Computed values

NiCu₆ (space group C2/m) | r²SCAN | density of states within about 0.2 eV of the Fermi energy: 0.407 states/eV per atom
(112̄0) Rh₂Co₃ surface (space group R3̄m), 10.3 Å thin film | optPBE-vdW | WF: 4.68 eV